Simulation summary

formula; space group; case; theory; remark; result
Ba2 O4 V1(001) surface; No. 139; 13.3-Å-thick slab; vdW-DF-cx; doubtful; work function Φ 1.73 eV
Au1 Mn1 O3; No. 11; -; r²SCAN; not the ground state; "unit cell dimension a 4.479 Å; b-axis length 5.906 Å; lattice parameter c 4.932 Å"